DFT results

| formula | system | functional | remark | domain-wall energy [mJ/m²] | domain-wall migration barrier for a one-step shift of the whole wall, with O staying in its cation tetrahedron [mJ/m²] | field that eliminates the Peierls barrier for rigid wall motion at 0 K, with oxygen retained in its cation tetrahedron [MV/cm] | polarisation change across the wall, with oxygen remaining in its cation tetrahedron [μC/cm²] | dilatation normal to the domain wall [pm] |
|---|---|---|---|---|---|---|---|---|
| the 180° domain wall on (010) in polar orthorhombic (Pca21) HfO2 | with the tetragonal pattern reversed and the polar layers in register, which is locally Pbca | r2SCAN+rVV10 | not checked against measurements | -38.5 | 607.5 | 37 | 108.0 | -3 |